crystal; symmetry; functional; result
Al2CO; Pna2_1; HSE06; "calculated smallest valence-to-conduction band separation at the same k-point 4.42 eV; calculated E_gap with SO coupling 3.93 eV"
RbTlPaCl6; P-31c; r²SCAN+rVV10; "calculated smallest valence-to-conduction band separation at the same k-point 1.29 eV; calculated E_gap with SO coupling 0.99 eV"
Rb2AgF6; I4/mmm; HSE06; calculated smallest valence-to-conduction band separation at the same k-point 2.07 eV
K2Ir(NH3)Cl5; Pnma; HSE06; "calculated smallest valence-to-conduction band separation at the same k-point 3.55 eV; calculated E_gap with SO coupling 3.37 eV; calculated lowest direct bandgap including spin-orbit interaction 3.37 eV"
GeSCl2; Pnna; r²SCAN+rVV10; calculated smallest valence-to-conduction band separation at the same k-point 3.42 eV
Na3CeAc2S6; C2/m; HSE06; calculated smallest valence-to-conduction band separation at the same k-point 3.12 eV
Ca3(PO4)2; Amm2; HSE06; "calculated smallest valence-to-conduction band separation at the same k-point 6.44 eV; calculated E_gap with SO coupling 6.40 eV"
C20H12FeN8Pt; P-1; HSE06; "calculated smallest valence-to-conduction band separation at the same k-point 2.84 eV; calculated E_gap with SO coupling 2.79 eV; calculated lowest direct bandgap including spin-orbit interaction 2.79 eV"